Task: estimate the DFT (r2SCAN) result for the (1 0 0) surface of GaPd2MgSr (space group I-4m2) (6.3 Å film).
Answer: surface energy σ 0.96 J m⁻²

Q: What does PET-OMat-S (machine-learned potential) give for the (0 0 1) surface of AlCoRu (space group Cmcm) (10.6 Å film)?
A: The surface energy σ is 1.75 J m⁻².

Task: estimate the MACE-MPA-0+D3(BJ) (machine-learned potential) result for the (010) surface of Al3PAs2 (space group Imm2) (11.9 Å film).
Answer: surface energy σ 0.87 J m⁻²

Task: estimate the DFT-PBEsol result for the (1 1 0) surface of AlCuNiCo (space group F-43m) (4.0 Å film).
Answer: surface energy σ 2.18 J m⁻²

Q: What does PET-OMat-S (machine-learned potential) give for the (1 0 0) surface of RhIr2Fe (space group I4/mmm) (7.6 Å film)?
A: The surface energy σ is 2.69 J m⁻².

Q: What does EAM (force field) give for the (0001) surface of Al2CoFe4 (space group R-3m) (5.8 Å film)?
A: The surface energy σ is 1.95 J m⁻².

Task: estimate the DFT (LDA) result for the (1 0 0) surface of GaAu2CaGe (space group P4/nmm) (8.6 Å film) (remark: doubtful: it includes the strain energy of another functional's geometry).
Answer: surface energy σ 1.00 J m⁻²

Task: estimate the PET-MAD-S 1.6 (machine-learned potential) result for the (110) surface of CaScAuTe3 (space group P21/m) (10.9 Å film).
Answer: surface energy σ 0.44 J m⁻²

Q: What does DFT-PBEsol give for the (110) surface of pyrite-type RuS2 (space group Pa-3) (5.9 Å film)?
A: The surface energy σ is 2.10 J m⁻².

Q: What does DFT-PBEsol give for the (11-20) surface of ZnSn2Bi (space group R3m) (8.7 Å film)?
A: The surface energy σ is 0.45 J m⁻².

Task: estimate the r²SCAN+SOC result for the (001) surface of PdAu6In2 (space group C2/m) (8.0 Å film) (remark: doubtful: it includes the strain energy of another functional's geometry).
Answer: surface energy σ 0.99 J m⁻²

Q: What does hybrid DFT (HSE06) give for the (100) surface of LaCu2 (space group I41/amd) (11.9 Å film) (remark: doubtful: it includes the strain energy of another functional's geometry)?
A: The surface energy σ is 1.01 J m⁻².